First-principles data

Formula, Symmetry, Method, Magnetic moment on the scandium atom [Bohr magnetons]
ScCr2S4, Imma, r2SCAN, 0.12